DFT results

Crystal & Symmetry & Method & Density [g/cm³] \\
\hline
CuAuF4 & C2/m & r²SCAN+D3(BJ) & 6.985 \\